gaseous ICl, name: iodine monochloride
functional: binary-encounter-Bethe (BEB) theory on G0W0 levels//ωB97X-D3(BJ)
remark: not checked against measurements
electron-impact ionization rate coefficient (Maxwellian electrons, kT = 2 eV): 3.1e-16 m³/s
electron-impact ionization rate coefficient (Maxwellian electrons, kT = 3 eV): 2.5e-15 m³/s
electron-impact ionization rate coefficient (Maxwellian electrons, kT = 5 eV): 1.5e-14 m³/s
electron-impact ionization rate coefficient (Maxwellian electrons, kT = 10 eV): 7.1e-14 m³/s